Q: What does HSE06-D3(BJ)//r2SCAN+rVV10 give for the ligand transfer F* + BCl3 → Cl* + BFCl2, which hands Cl to a top Al atom (originally bonded to 6 F; already with 2 Cl in place of as many F) on 6-coordinate surface site on α-AlF3(01-12) (surface unit cell of 1.92 nm²) (remark: not checked against measurements)?
A: The adsorption energy before reaction (negative if bound) is -1.03 eV and the reaction energy (from the separated reactants to the adsorbed products, before desorption) is 1.53 eV.

Task: estimate the rev-vdW-DF2 result for an ordered monolayer of the phosphonic acid C18H39O3P (R-PO(OH)2 → RPO3H* + ½ H2, R = octadecyl) on (111) face of bare copper (molecules packed at 5.21 per nm², 2 to a cell) (remark: this kind of calculation missed its lab check; such tilts were far too large).
Answer: mean tilt of the tails from the surface normal 30 degrees

Task: estimate the RPBE//r2SCAN+rVV10 result for the reaction Co* + 2 PF3(g) → Co(PF3)2(g) at the added Co atom (originally bonded to 3 Co) on Co(0001) surface with an adatom (surface unit cell of 1.31 nm²) (remark: not checked against measurements).
Answer: overall reaction energy per atom removed 0.94 eV

Task: estimate the r2SCAN+rVV10//rev-vdW-DF2 result for the reaction Ni(cyclo[C(CHCH3)CHCHCHCH])* → Ni* + cyclo[C(CHCH3)CHCHCHCH]* on Ni/Si-terminated NiSi(111) (remark: the same calculation in rev-vdW-DF2 missed its lab check; the saddle has no imaginary mode on a rigid slab; the surface itself rearranges; the saddle is mainly another motion than the bond's breaking).
Answer: activation barrier from the adsorbed reactant 1.02 eV

Task: estimate the r2SCAN+rVV10 result for the reaction Si-CH3 + H2O → Si-OH + CH4 of one molecule with one Si-CH3 bond in amorphous organosilicate dielectric (SiCOH) averaging 0.33 methyl groups per silicon atom (simulated as Si30C10O55H30) (product state for one representative 1.83 Å Si–C bond, attacked Si initially coordinated by 3 O and 1 C, leaving C by 3 H and 1 Si at 110°, 111° and 111° to that bond) (remark: the glass is a bond-switching model).
Answer: distance from the attacked Si to the molecule's O 1.63 Å

Task: estimate the r2SCAN with HSE06 band edges result for Pt on Zr's site in ZrO2 (P42/nmc) (remark: such peaks were too low in GaN).
Answer: emission peak if radiative (hole capture at charge -4) 2.06 eV

Q: What does HSE06 + transition-state theory with r2SCAN prefactors give for an O vacancy in amorphous Ga-Zn oxide (Ga:Zn = 1:2) (156-atom sample no. 2) (remark: a learned potential made the glass; not checked against measurements; corrected for the glass's own relaxation)?
A: The log10 of the defect's diffusivity in cm²/s (at 100 °C, Fermi level at the conduction band minimum, with trapping at charge 0) is -27.2, the log10 of the defect's diffusivity in cm²/s (at 200 °C, Fermi level at the conduction band minimum, with trapping at charge 0) is -22.0, the log10 of the defect's diffusivity in cm²/s (at 300 °C, Fermi level at the conduction band minimum, with trapping at charge 0) is -18.6 and the log10 of the defect's diffusivity in cm²/s (at 400 °C, Fermi level at the conduction band minimum, with trapping at charge 0) is -16.2.

Task: estimate the optB88-vdW//rev-vdW-DF2 result for the reaction CH3CH2I* → CH2CH2I* + H* on Ru(0001) precovered with 1.9 (EtCp) per nm² (1.59 nm² cell) (remark: the same calculation in rev-vdW-DF2 missed its lab check on clean surfaces' barriers; any barrier to entering the layer is left out; the saddle is mainly another motion than the bond's breaking; a reactant or product has no intact minimum; further bonds break past the saddle).
Answer: energy of the transition state relative to the gas-phase reactant -1.21 eV

Task: estimate the r2SCAN ΔSCF on r2SCAN+rVV10 geometries result for a C atom (in C5H8O2; bonded to 2 C and O) of reacted acetylacetone (enol) (inserted into a surface Si-Si bond) on Si(100)-(2×1), with one OH and one H on each dimer, and every OH on the same side of the row (coverage 0.85 per nm²) (remark: other products may be lower).
Answer: core-level C 1s binding energy (from the vacuum level of the adsorbate-free surface, calibrated to one measured line) 290.64 eV

Q: What does PBEsol on rescaled r2SCAN geometries give for a free-standing 0.8 nm diameter [110] nanowire of NbAs (I41md) (14 atoms per repeat, as Nb7As7, 300 K, current along the wire) (remark: not checked against measurements; partly reconstructed from the ideal cut)?
A: The ballistic conductance (Fermi level shifted by -0.2 eV) is 2.66 G₀, the ballistic conductance (Fermi level shifted by -0.1 eV) is 2.73 G₀, the ballistic conductance (Fermi level shifted by +0.1 eV) is 2.75 G₀ and the ballistic conductance (Fermi level shifted by +0.2 eV) is 2.88 G₀.

Task: estimate the r2SCAN+rVV10 with PBEsol's Born charges and ε∞ result for Sn-alloyed anatase TiO2 with 1 Sn on the Ti sublattice per 8 formula units (stress-free, space group P-42m, the ideal anatase cell's axes a ≤ b, single domain at 0 K and fixed strain) (remark: this method missed its lab check).
Answer: mean static permittivity 44.7, static permittivity along a 55.1, static permittivity along b 55.1 and static permittivity along c 23.8

Task: estimate the r2SCAN+rVV10 result for MeOH adsorbed on bare Ti(0001) (coverage 0.84 per nm², intact) (remark: the slab's magnetism is unchecked; the slab's magnetism is probably much exaggerated; at best metastable, as a reacted form is lower in r2SCAN+rVV10).
Answer: deformation energy of the surface 0.15 eV, deformation energy of the adsorbate 0.05 eV, interaction energy of the deformed adsorbate and surface -1.03 eV, nonlocal dispersion term of the adsorption energy -0.21 eV, zero-point energy change on adsorption 0.03 eV and highest harmonic wavenumber of the adsorbate 3474 cm-1

Task: estimate the DLPNO-CCSD(T)/CBS//B3LYP-D4 plus ωB97M-V/SMD solvation with no outer waters and a literature proton hydration energy result for the aqueous-phase deprotonation step [Cu(C2H3O2)(H2O)] → [Cu(C2H3O2)(OH)]⁻ + H⁺ (ligand, in any protonation state: acetate) (remark: the same calculation in ωB97M-V/SMD missed its lab check; the method's mean absolute error on like measurements is 4.4 log units).
Answer: pKa at 25 °C 9.0

Task: estimate the PBE0-D3(BJ) on r2SCAN+rVV10 geometries result for the reaction Si-O + H2O → Si-OH + H-O of one molecule with one Si-O bond in a-Y2Si2O7 (attack at Si 4-fold coordinated by O, leaving O linked to 2 Si and 1 Y at 128° and 139° to the reacting bond, one 1.7 Å bond chosen for low product energy) (remark: a learned potential made the glass; the highest of 3 saddles; the H passes by way of another atom).
Answer: calculated gap of the cell at Γ (at the transition state) 6.79 eV

Task: estimate the HSE06 (partly with r2SCAN force constants) + T-matrix and Boltzmann transport result for tungsten on the carbon site in zinc-blende SiC (q = +4, W relaxed into a vacancy–W_i-like complex, phonon–electron scattering omitted, n_def = 1 × 10^20 cm^-3) (remark: the same calculation in r2SCAN missed its lab check on dopants that give free carriers; the defect's scattering is probably a little low; may not be converged in the phonon mesh).
Answer: lattice thermal conductivity at 200 K 120 W/(m K), lattice thermal conductivity at 400 K 89.2 W/(m K) and lattice thermal conductivity at 600 K 73.3 W/(m K)

Task: estimate the RPBE on r2SCAN geometries result for slip by 1/2[1-11] on (110) in RuAl (Pm-3m) (under 3% compressive strain along the plane's normal, counting the work against that constant stress) (remark: not checked against measurements).
Answer: unstable stacking fault energy (relaxed only along the normal) 1225 mJ/m² and fault energy after the whole slip (relaxed only along the normal) 876 mJ/m²

Q: What does PBEsol ΔSCF on r2SCAN geometries give for a W atom (bonded to 2 O at 2.02 to 2.20 Å and 7 W at 2.61 to 3.27 Å; in the electrode's outer plane) in a stack of W(110)/a-Al2O3/W(110) stack with 6.2 extra O atoms per nm² (remark: atoms' shifts narrowly missed their lab check; one small model of the interface; the stack has a lower, rebuilt form)?
A: The core-level W 4f7/2 binding energy (from the Fermi level, calibrated to one measured line) is 31.50 eV, the core-level W 4f binding-energy shift (relative to the mean line inside the electrode) is 0.34 eV, the initial-state part of the W 4f shift (relative to the mean line inside the electrode) is 0.41 eV and the final-state (screening) part of the W 4f shift (relative to the mean line inside the electrode) is -0.07 eV.

Task: estimate the r2SCAN+rVV10 result for the etch step *ReO + *O → ReO2(g) (the Re is an adatom, and takes O from the terrace) on Re(0001) with 8.6 O per nm² on its terrace (1.05 nm² cell).
Answer: Bader charge of the reacting O atom at the transition state -1.06 e

Q: What does transition-state theory on rev-vdW-DF2//r2SCAN+rVV10 give for the reaction [C4H6O2]H* + RuO4 → [C4H6O2]ORuO2(OH)* at a full inhibitor layer of butanoic acid (bound by nPrCOOH + OH* → C4H7O2* + H2O; 3.4 per nm²), less one molecule per cell, on amorphous SiO2 with 4.1 OH per 100 Å² of surface (1.45 nm² surface unit cell, gas-phase pressure of 10 Pa) (remark: not checked against measurements; one patch of a glass that a learned potential made; the slab has a lower form; with estimated vibrations)?
A: The Arrhenius activation energy of the reaction from the adsorbed state (250 °C) is 0.96 eV, the log10 of the rate constant of the reaction from the adsorbed state in s⁻¹ (250 °C) is 3.0, the log10 of the reverse rate constant in s⁻¹ (250 °C) is 1.0 and the log10 of the reaction probability per collision (250 °C) is -10.8.

Task: estimate the HSE06//r2SCAN+rVV10 result for the reaction H(g) → H(surface) on initially bare diamond(100), with symmetric dimers (2×1), after adsorbing 11.9 H per nm² (1.01 nm² cell) (remark: r2SCAN+rVV10 missed its lab check on metals; r2SCAN+rVV10's magnetism here may be an artefact).
Answer: mean reaction energy (from zero up to this coverage) -4.33 eV

Q: What does r2SCAN-D4//ωB97X-D3(BJ) give for the gas-phase ion-pair formation e⁻ + Ir(OMe) → Ir⁻ + OCH3⁺ (rearranged) + e⁻ (remark: not checked against measurements)?
A: The thermochemical threshold energy at 0 K is 8.82 eV.

Q: What does r2SCAN with HSE06 band edges give for copper on the scandium site in cubic Sc2O3 (site 8a, first coordination shell 6 × O, average site–O distance 2.12 Å) (remark: this method missed its lab check)?
A: The lowest stable charge is -2 e.

Task: estimate the DFT-r2SCAN result for Al impurity at the Σ9 (114)[1-10] symmetric tilt grain boundary in face-centered cubic Ir (1.25 nm² per solute atom) (remark: not checked against measurements; the parted cell's thin grains changed as it relaxed).
Answer: free-surface segregation energy from a substitutional site in bulk Ir (negative if bound) (solute left where the cleavage finds it) -0.59 eV

Task: estimate the LDA on r2SCAN geometries result for the I3 (T2) stacking fault on (0001) in InN (P63mc).
Answer: step in an electron's potential energy across the fault (going towards the cation face) -0.167 eV